Computed values

DFT-HSE06 run on corundum (Al2O3), indium substituting for aluminum, charge -1, spin 1/2, about C3 symmetry, nucleus: Al with 6 O at 1.85 to 1.99 Å, 4.84 Å from the atom with the most spin, mean of 3 alike (remark: this charge is never the stable one) finished: ²⁷Al nuclear quadrupole coupling constant (NQCC) = 2.40 MHz, EFG asymmetry parameter η = 0.46, Voronoi spin population of the atom = 0.002 electrons, PAW-sphere s spin population of the atom = 0.001 electrons
DD-PBE0 on HSE06 geometries run on wurtzite AlN, carbon substituting for nitrogen, charge +2, spin 1/2, about Cs symmetry, nucleus: Al with 4 N at 1.86 to 2.01 Å, 3.02 Å from the atom with the most spin, mean of 2 alike (remark: this charge is never the stable one; the ground state is unsure) finished: ²⁷Al nuclear quadrupole coupling constant (NQCC) = 10.6 MHz, Voronoi spin population of the atom = 0.013 electrons